First-principles data

AlB2-type YB<sub>2</sub>, at 600 K by r2SCAN -> cubic forces at classical thermal displacements percent of harmonic 18, four phonon percent of heat carrying phonons scattering 11, tunnelling percent of conductivity 1
ullmannite-type IrBiTe, at 600 K by r2SCAN -> cubic forces at classical thermal displacements percent of harmonic 18, four phonon percent of heat carrying phonons scattering 6, tunnelling percent of conductivity 1
V<sub>2</sub>LuO<sub>6</sub> [P-1], at 600 K by r2SCAN+U -> cubic forces at classical thermal displacements percent of harmonic 21, four phonon percent of heat carrying phonons scattering 12, tunnelling percent of conductivity 27
MgPdTeO6 [P-31c], at 600 K by r2SCAN -> cubic forces at classical thermal displacements percent of harmonic 18, four phonon percent of heat carrying phonons scattering 9, tunnelling percent of conductivity 6
SnHgCu<sub>2</sub>Te<sub>2</sub>S<sub>2</sub> [Fmm2], at 300 K by r2SCAN+rVV10 -> cubic forces at classical thermal displacements percent of harmonic 24, four phonon percent of heat carrying phonons scattering 30, tunnelling percent of conductivity 8
Ga<sub>2</sub>SiS [I-42d], at 600 K by r2SCAN -> cubic forces at classical thermal displacements percent of harmonic 24, four phonon percent of heat carrying phonons scattering 17, tunnelling percent of conductivity 4
GaAgGeO<sub>4</sub> [I-4], at 600 K by r2SCAN -> cubic forces at classical thermal displacements percent of harmonic 24, four phonon percent of heat carrying phonons scattering 30, tunnelling percent of conductivity 27
hexagonal SnNi<sub>3</sub>, at 600 K by r2SCAN -> cubic forces at classical thermal displacements percent of harmonic 24, four phonon percent of heat carrying phonons scattering 16, tunnelling percent of conductivity 11
rock-salt TmN, at 300 K by r2SCAN -> cubic forces at classical thermal displacements percent of harmonic 11, four phonon percent of heat carrying phonons scattering 13, tunnelling percent of conductivity 0.00
h-MnLiBO<sub>3</sub>, at 600 K by r2SCAN+U -> cubic forces at classical thermal displacements percent of harmonic 22, four phonon percent of heat carrying phonons scattering 22, tunnelling percent of conductivity 14
CrLaTeO<sub>6</sub> [P-31c], at 600 K by r2SCAN+U -> cubic forces at classical thermal displacements percent of harmonic 19, four phonon percent of heat carrying phonons scattering 9, tunnelling percent of conductivity 11
CdMgSi<sub>2</sub>P<sub>4</sub> [I-4], at 300 K by r2SCAN -> cubic forces at classical thermal displacements percent of harmonic 16, four phonon percent of heat carrying phonons scattering 8, tunnelling percent of conductivity 1